{"formula": "K2NbClF6", "sg": "Fmm2", "xc": "r2SCAN+rVV10", "ρ_calc [g/cm3]": 2.69, "E_compound − E_competing phases [meV atom⁻¹]": 30, "cohesive energy [eV/atom]": 4.69}
{"formula": "MnSiF6", "sg": "R-3", "xc": "r2SCAN+rVV10", "calculated electronic band gap [eV]": 4.64}
{"formula": "strontium cobalt manganese oxide (Sr3CoMnO7)", "sg": "I4mm", "xc": "r²SCAN", "ρ_calc [g/cm3]": 5.56, "E_compound − E_competing phases [meV atom⁻¹]": 53, "cohesive energy [eV/atom]": 5.18, "D(EF) [per eV per atom]": 0.33}
{"formula": "holmium hafnium tantalum carbide (HoHfTa3C5)", "sg": "Cm", "xc": "GGA-PBE", "formation energy per atom [eV/atom]": -0.61}
{"formula": "intermetallic EuHgPb", "sg": "P6_3mc", "xc": "r²SCAN", "calculated electronic band gap [eV]": 0.00}
{"formula": "chromium titanium vanadium oxide (CrTiV2O6)", "sg": "R3", "xc": "r2SCAN+rVV10", "maximum local magnetic moment [μB]": 2.34, "saturation magnetisation μ_0M_s [T]": 0.00}
{"formula": "intermetallic Y3NiPd2Tl3", "sg": "P-6", "xc": "r²SCAN", "ρ_calc [g/cm3]": 9.84, "cohesive energy [eV/atom]": 4.10, "D(EF) [per eV per atom]": 0.652}
{"formula": "LuCuTeSe", "sg": "P3m1", "xc": "r²SCAN", "ρ_calc [g/cm3]": 7.38, "E_compound − E_competing phases [meV atom⁻¹]": 58, "cohesive energy [eV/atom]": 4.42}
{"formula": "CaAgPb", "sg": "P63/mmc", "xc": "r²SCAN", "ρ_calc [g/cm3]": 7.70, "E_compound − E_competing phases [meV atom⁻¹]": 41, "cohesive energy [eV/atom]": 3.02, "D(EF) [per eV per atom]": 0.35}
{"formula": "rubidium copper telluride (RbCuTe4)", "sg": "P2_12_12_1", "xc": "r2SCAN+rVV10", "energy released on O2 uptake [eV per molecule]": 3.73, "first-step O2 uptake by mass [%]": 6.1}
{"formula": "BaSrAgRuO5", "sg": "Pmmm", "xc": "r²SCAN", "maximum local magnetic moment [μB]": 1.40, "saturation magnetisation μ_0M_s [T]": 0.00, "energetic preference for ferromagnetism over the lowest-lying alternative ordering [meV per magnetic atom]": -145}
{"formula": "magnesium cobalt chloride (MgCo2Cl6)", "sg": "Pnnm", "xc": "r2SCAN+U+rVV10", "mean atomic volume [Å^3/atom]": 20.4}
{"formula": "iron ruthenium fluoride (Fe3Ru2F15)", "sg": "P-1", "xc": "r2SCAN+rVV10", "formation energy per atom [eV/atom]": -2.30}
{"formula": "Mn3FeAsSe3", "sg": "Cm", "xc": "r²SCAN", "formation energy per atom [eV/atom]": -0.60}
{"formula": "zirconium beryllium phosphide (Zr2BeP2)", "sg": "P6_3/mmc", "xc": "r²SCAN", "net spin moment [μB per atom]": 0.00}
{"formula": "Li8Bi2PdO10", "sg": "C2/m", "xc": "r²SCAN", "calculated min. direct gap [eV]": 1.55}